First-principles data

formula  space group  method  result
ScAu2Zn2Ga  P-3m1  PBEsol  atomic volume 16.6 Å³/atom
La3In3Sc2O12  R3  HSE06  E_mix (ref. In3ScO6 and La3ScO6, both R-3) 49.10 meV per atom